LAK on r²SCAN geometries run on amorphous In-Ga-Zn oxide (In:Ga:Zn = 4:1:1), H atom (of a hydroxyl; nearest O at 1.014 and 1.56 Å; its O has In at 2.10 Å (which has 5 O), In at 2.13 Å (5 O)) at interstitial H (charge -1; as a hydroxyl; nearest metals In at 2.4 Å, In at 2.4 Å, In at 2.5 Å, In at 2.9 Å and Ga at 3.0 Å) (remark: such values missed their lab check, which had only other elements; a learned potential made the glass; metals trap two of the electrons, and in HSE06 such forms are almost never as stable as charge +1; includes a lasting rearrangement of the glass) finished: electric quadrupole coupling constant C_Q of the ²H nucleus = 0.152 MHz, quadrupole asymmetry parameter η = 0.11
rev-vdW-DF2//r²SCAN+rVV10 run on ZrO₂(1̄11) (monoclinic, clean surface), etch step CF3I(g) → CF3 (on 1 O and 1 Zr) + I (on 2 Zr) (CF3I breaking its C-I bond), supercell cross-section 1.33 nm² (remark: not checked against measurements) finished: adsorption energy ΔE_ads of the unreacted species (more negative = more strongly bound) = -0.59 eV, E(product) − E(separated reactants) = -2.54 eV